{"formula": "tetragonal rutile tin(IV) oxide", "case": "N(O)-N(O) complex, Q = 0, S = 1, pseudo-C2h symmetry", "xc": "HSE06", "net spin on all the N atoms [electrons]": 1.88, "net spin on all the O atoms [electrons]": 0.16, "net spin on all the Sn atoms [electrons]": -0.03}
{"formula": "interstitial O atom in the vicinity of the a-ZrO2/a-Al2O3 interface", "case": "site in a-ZrO2 at 3.2 Å from interface no. 2, bound to 2 O in the +2 state and to 3 Zr in the -2 state", "xc": "HISS", "remark": "one site in one model; a metastable level in HSE06; the defect moves or rebonds away from this site; its depth differs with its charge; the same calculation in HSE06 missed its lab check", "transition level above valence band of amorphous ZrO2 (0/-1) [eV]": 2.48, "transition level above valence band of amorphous ZrO2 (-1/-2) [eV]": 2.08}
{"formula": "gaseous AlCl2(SMe)", "case": "name: dichloro(methanethiolato)aluminium", "xc": "binary-encounter-Bethe (BEB) theory on G0W0 levels//ωB97X-D3(BJ)", "remark": "not checked against measurements", "total electron-impact ionization cross section at 70 eV [Å²]": 16.3, "total electron-impact ionization cross section at 100 eV [Å²]": 15.4, "total electron-impact ionization cross section at 200 eV [Å²]": 11.7, "total electron-impact ionization cross section at 500 eV [Å²]": 6.59, "total electron-impact ionization cross section at 1000 eV [Å²]": 3.93}
{"formula": "otherwise hydrogen-covered (110) surface of silicon", "case": "reaction Ge2H5* + H* → GeH2* + GeH4(g) (elimination from an adsorbed fragment; the group's GeH3 leaves with the other site's H, and its Ge atom bonds to that site) at two bonded surface atoms (Ge-Ge2H5 and Ge-H), cell area 1.25 nm²", "xc": "rev-vdW-DF2//r²SCAN+rVV10", "remark": "not checked against measurements", "reaction energy (to the separated products) [eV]": 1.66, "reaction energy (to the adsorbed products, before desorption) [eV]": 1.49, "desorption energy of the gaseous product [eV]": 0.17}
{"formula": "aqueous [Pb(C3H4N2)2(H2O)4]²⁺", "case": "distorted pentagonal pyramidal, singlet, ligand bound by 2 ring N, protonated at ring N ×2; ligand, in any protonation state: pyrazole", "xc": "ωB97M-V/SMD//B3LYP-D4 with no outer waters", "lowest Wiberg bond order from Pb to the ligand's ring N": 0.31, "highest Wiberg bond order from Pb to the ligand's ring N": 0.38, "lowest Wiberg bond order from Pb to water": 0.12, "highest Wiberg bond order from Pb to water": 0.18}
{"formula": "TiSi2 (titanium disilicide)", "sg": "No. 63", "case": "vanadium diffusing by the vacancy mechanism, replacing titanium, paired with a titanium vacancy, with a < c < b", "xc": "PBEsol on r²SCAN geometries", "remark": "not checked against measurements; an upper bound; activation energies built on it missed their lab check", "migration barrier (along [001]) [eV]": 4.79, "upper bound on the migration barrier (within the (010) plane) [eV]": 5.70, "upper bound on the migration barrier (in all three dimensions) [eV]": 6.80, "top of the highest hop in which the guest moves (above the lowest guest-vacancy pair) [eV]": 4.72}
{"formula": "H loss from adsorbed AlH(CH3)2 to give Al(CH3)2* and H* on the Al/Ni termination of NiAl(110) in the presence of preadsorbed Ni (22.4 atoms nm⁻²)", "case": "supercell area of 0.94 nm²", "xc": "rev-vdW-DF2", "remark": "this method missed its lab check on clean surfaces' barriers; the surface itself rearranges; the program warned about an electronic state; the layer rearranges into a higher form than its reference, and a lower one may exist; an adsorbed state may be short-lived; it may split as it lands", "activation barrier from the adsorbed reactant [eV]": 0.10}
{"formula": "Ta(ads) on Al3Ta(110) (Al termination, C precoverage 9.3 nm⁻²)", "case": "supercell area of 1.4 nm²", "xc": "rev-vdW-DF2", "remark": "the surface itself rearranges; the layer rearranges into a lower form than its reference; the layer has a lower arrangement that the search missed; the search may have missed a lower arrangement of the layer; may include a further rebuilding of the surface", "work function change on adsorption [eV]": 0.01, "highest harmonic wavenumber of the adsorbate [cm-1]": 164}